Calculated properties

Task: estimate the HSE06-D3//r²SCAN+rVV10 result for C2H4 on a-HfO2 with 6.7 F per nm² (associative (non-dissociative) adsorption at 0.84 nm⁻²) (remark: not checked against measurements; one small patch, and a learned potential made the glass; the surface is metastable, as it has a lower form).
Answer: E_ads (negative for stable adsorption) -0.65 eV

Q: What does RPBE-D3//r²SCAN+rVV10 give for Ru(EtCp)2 adsorbed on GaN(0001), with NH2 on three in four of the top Ga atoms and NH3 on the rest (coverage 0.95 per nm², intact) (remark: not checked against measurements; the slab has an unscreened polarization field)?
A: The E_ads (negative for stable adsorption) is -0.75 eV.